Simulation summary

Task: estimate the rev-vdW-DF2 result for CH2CHCH(CH2)O(a) → CH2CCH(CH2)O(a) + H(a) on the Rh(100) facet.
Answer: C-H distance in the transition state (breaking bond) 1.60 Å, magnitude of the transition state's imaginary frequency (rigid slab) 770 cm-1, net Bader charge on the adsorbate in the transition state -0.72 e and zero-point correction to the forward barrier -0.20 eV

Q: What does optB88-vdW//rev-vdW-DF2 give for the elementary step CH3CCH2N(CH3)CH3* + * → N(CH3)2* + CH3CCH2* on Al-terminated NiAl(100) (remark: the same calculation in rev-vdW-DF2 missed its lab check)?
A: The activation barrier from the adsorbed reactant is 0.68 eV.

Q: What does r²SCAN give for Al3Ta [I4/mmm] (D0_22, constant P = 4 GPa, tension ∥ [001], other stress components relaxed, stress and strain relative to the hydrostatically compressed cell)?
A: The volume change (at 15% tensile strain) is 11.6 %.

Q: What does harmonic transition-state theory on RPBE//rev-vdW-DF2 give for the formation of CH3CHOH* and H* from CH3CH2OH* on the Mo(110) slab with Cp preadsorbed at a surface density of 2.3 nm⁻² (1.75 nm² surface supercell) (remark: any barrier to entering the layer is left out)?
A: The log10 of the reaction probability per collision from the gas (300 °C, if the layer doesn't block it) is -15.8.

Task: estimate the RPBE on r2SCAN geometries result for scandium diffusing by the vacancy mechanism in Nb2N [P-31m] (on the Nb sublattice, in a pair with one Nb vacancy) (remark: the same calculation in r2SCAN missed its lab check).
Answer: activation energy of diffusion at a fixed vacancy concentration 3.04 eV

Q: What does r2SCAN + a Boltzmann size-effect model give for LiIr3 [Imm2] ((110) top surface, current along [001], single crystal with fully diffuse surfaces) (remark: not checked against measurements; its bulk resistivity comes from a calculation that missed its lab check)?
A: The thin-film resistivity at 295 K (5 nm thick) is 26.8 μΩ cm, the thin-film resistivity at 295 K (10 nm thick) is 21.8 μΩ cm and the thin-film resistivity at 295 K (20 nm thick) is 19.4 μΩ cm.

Q: What does HSE06 ΔSCF on r2SCAN+rVV10 geometries give for a C atom (bonded to O and 2 C) of intact adsorbed acetylacetone (enol) on hydroxylated wurtzite ZnO(0001), with 5.6 bridging OH per nm² (coverage 0.92 per nm²) (remark: the slab has an unscreened polarization field; the slab's own field lowers the top's lines by roughly 0.2 eV against the substrate's; at best metastable, as a reacted form is lower; a bond of the surface opens; less sure, as electrons probably drifted into a level that the hole pulls down)?
A: The core-level C 1s binding energy (from the vacuum level of the adsorbate-free surface, calibrated to one measured line) is 290.17 eV.

Q: What does r2SCAN+rVV10 give for a surface N atom (bonded to 3 H and Si; donating an H bond to Cl, donating an H bond to N; 0.5 Å below the adsorbate-free surface's top heavy atom) beside intact adsorbed BCl3 on a-Si2N2O terminated by NH2 (1.7 nm⁻²), OH (3.4 nm⁻²) and NH (3.4 nm⁻²) (surface concentration Γ = 0.85 nm⁻²) (remark: one small patch, and a learned potential made the glass; the surface is metastable, as it has a lower form; a bond of the surface opens)?
A: The shortest bond length N-H is 1.02 Å, the longest bond length N-H is 1.05 Å, the bond length N-Si is 1.84 Å, the hydrogen-bond length from H to its acceptor (donated to Cl) is 2.11 Å and the hydrogen-bond length from H to its acceptor (donated to N) is 2.26 Å.